DFT results

With r2SCAN, we obtain for Y4Ga2N (space group I4/mmm) an energy of the cheapest swap of two unlike atoms of 3.65 eV.

Calculations on RbMgBO3 (space group C2/m) with r2SCAN yield a density of 2.98 g/cm³, an energy above competing phases of 57 meV/atom and a cohesive energy of 5.41 eV/atom.

With r2SCAN+rVV10, we obtain for YAuTe2 (space group Cm) a volume of 29.9 Å³ per atom.

With r2SCAN, we obtain for Zr2Mn3Si (space group P6_3/mmc) a bulk modulus of 87 GPa.

Calculations on Cd10P2O4S9F4 (space group P1) with r2SCAN+rVV10 yield a theoretical band gap of 1.64 eV.

With r2SCAN, we obtain for Ti2Mn2GeAs (space group Pmc21) a largest atomic moment of 3.13 μB, a magnetisation of 0.63 T, a size of the spin polarisation at Fermi level of 49 % and a lead of parallel spins over the best other order of 45 meV per magnetic atom.

Calculations on Mg on Sc's site in ScRhO3 (space group Ibca) with the study of a defect (r2SCAN, against HSE06's band edges, with one trapped carrier's self-interaction removed) yield a dopant's formation energy in mid-gap of -0.08 eV.

With r2SCAN+rVV10, we obtain for KPrSe2 (space group R-3m) a density of 4.52 g/cm³ and an energy above competing phases of -153 meV/atom.

Calculations on PbSi2O5 (space group P21/c) with r2SCAN yield a density of 4.51 g/cm³ and a cohesive energy of 5.88 eV/atom.

Calculations on Mg4V2O9 (space group Ibam) with a learned potential, on slabs that it relaxed and DFT didn't yield a mean surface energy of the equilibrium shape, from slabs that a learned potential relaxed and DFT didn't of 0.56 J/m², a share of the equilibrium shape on its main form of face, from slabs that a learned potential relaxed and DFT didn't of 73 %, a flatness of the equilibrium shape, from slabs that a learned potential relaxed and DFT didn't of 1.63, an elongation of the equilibrium shape, from slabs that a learned potential relaxed and DFT didn't of 1.99 and a sphericity of the equilibrium shape, from slabs that a learned potential relaxed and DFT didn't of 0.77.

With r2SCAN+U, we obtain for La17GdCu6O36 (space group Cm) a density of 6.51 g/cm³ and an energy above competing phases of 11 meV/atom.

With r2SCAN, we obtain for Ti8CdB14Sb (space group P3m1) an energy of formation of -0.98 eV per atom.

Calculations on Ba5PtTi24O54 (space group Pmm2) with HSE06 yield a theoretical band gap of 3.29 eV.

With r2SCAN, we obtain for Zr2Fe3Al (space group R-3m) a shear modulus of 73 GPa and a Young's modulus of 185 GPa.

With HSE06, we obtain for YMgAlGeO6 (space group C2) a theoretical least direct gap of 5.48 eV and a theoretical band gap with spin-orbit coupling of 5.41 eV.

With r2SCAN, we obtain for the hydrogen interstitial in LaPt4B (space group P6/mmm) a binding energy of one added H atom of -0.22 eV, a volume that one added H atom takes up of 3.5 Å³ and a change of the cell's net moment with one H atom added of 0.00 μB.

Calculations on wolframite-type MgWO4 (space group P2/c) with r2SCAN yield a theoretical band gap of 3.80 eV. When it is measured, the band gap is 4.06 eV (wolframite, direct, optical absorption).

With r2SCAN+rVV10, we obtain for MgAl6As4Se4 (space group F-43m) a bulk modulus of 61 GPa.

With HSE06, we obtain for Be6Ga8AlSi6B3N24 (space group P1) a theoretical band gap with spin-orbit coupling of 5.81 eV, a density of 4.55 g/cm³ and an energy above competing phases of 92 meV/atom.

Calculations on a (100)-oriented surface of FeZn2 (space group P4/mmm) with r2SCAN yield a work function of 3.99 eV.

With r2SCAN+rVV10, we obtain for a (40-1)-oriented surface of Pt2Cu (space group C2/m) a surface energy of 2.17 J/m².

Calculations on a (001)-oriented surface of Li5BiMgSn5O16 (space group C222_1) (on: anion) with r2SCAN yield an adsorption energy of H on an anion of -2.63 eV.

Calculations on ThCN (space group C2/m) with r2SCAN yield an energy of formation of -1.14 eV per atom.

With HSE06+D3, we obtain for Cd3Zn(SH)SeS2Cl (space group P2_1/m) a volume of 22.9 Å³ per atom.

Calculations on CuNiF6 (space group R-3) with r2SCAN+U+rVV10 yield a shear modulus of 48 GPa and a Young's modulus of 111 GPa.

With r2SCAN, we obtain for LiBrF4 (space group I-4) a net moment of 0.00 μB per atom.

Calculations on Na3Sc8Zr3S16 (space group R3m) with r2SCAN yield a density of 3.35 g/cm³, an energy above competing phases of 33 meV/atom, a cohesive energy of 5.36 eV/atom and a states at Fermi level of 0.29 per eV per atom.

Calculations on Li2CdSiTe2S2 (space group C2) with the study of doping limits (r2SCAN, against HSE06's band edges) yield a p-type doping limit above the valence-band top of 0.66 eV, a n-type doping limit below the conduction-band bottom of 1.21 eV and a lower doping limit of 0.66 eV.

With r2SCAN, we obtain for Na4Pt4Cu3Ag (space group C2/m) a density of 9.58 g/cm³, an energy above competing phases of 25 meV/atom, a cohesive energy of 3.70 eV/atom and a states at Fermi level of 0.29 per eV per atom.

Calculations on Ra3GaN3 (space group P6_3/m) with r2SCAN yield a volume of 25.2 Å³ per atom.

With r2SCAN+U, we obtain for Fe12SiO4(PO4)7 (space group P1) a density of 3.94 g/cm³ and an energy above competing phases of 15 meV/atom.

With r2SCAN, we obtain for a (20-1)-oriented surface of Y4Ga2O9 (space group P2_1/c) a surface energy of 1.20 J/m².